Computed values

| crystal | symmetry | system | method | remark | result |
|---|---|---|---|---|---|
| YSi | P2_1/m | - | DFT (PBEsol) | doubtful: it relaxed to a cell whose proportions differ from the given one's by over 8% | near-Fermi-level density of states (DOS, window half-width ≈ 0.4 eV) 0.548 states/eV per atom; highest phonon frequency at q = 0 for the cell used in the calculation 350.8 1/cm |
| TiTaAlC | P-3m1 | - | BEEF-vdW | - | near-Fermi-level density of states (DOS, window half-width ≈ 0.2 eV) 0.287 states/eV per atom; relative energy vs. the P63mc polymorph 32.18 meV/atom |
| LaY4Si2O12 | C2/m | - | r2SCAN meta-GGA | doubtful: the cell and its end members may not have kept one structure | alloy formation enthalpy from the C2/m parent compounds Y5Si2O12 and La5Si2O12 -5.832 meV/atom |
| TiV2C2 | Immm | - | DFT (PBEsol) | - | average volume per atom 10.8 Å³/atom |
| GeSiCSn | Cc | - | r2SCAN meta-GGA | - | lowest zone-center optical phonon frequency (negative if imaginary) 102.4 1/cm |
| WMo2Al | P4_2/mmc | - | PBEsol+DMFT | - | maximum PM-phase persistent d-shell moment 0.000 Bohr magnetons; largest unscreened (instantaneous) d-shell local moment 1.750 Bohr magnetons; mass enhancement m*/m 1.068 |
| In4AlAs3Sb2 | R3m | -1.5% biaxial strain in the (0001) plane | r2SCAN meta-GGA | without LO-TO splitting | ω_max(Γ) 321 1/cm |
| Pd2Zn3 | P-3m1 | - | PET-OMat-S (machine-learned potential) | - | elastic constant C44 16.16 GPa; VRH Poisson's ratio 0.376; vL (polycrystal) 4.120 km s⁻¹; transverse sound velocity vt of the polycrystalline aggregate 1.839 km s⁻¹; Debye temperature from elastic constants 242.5 K |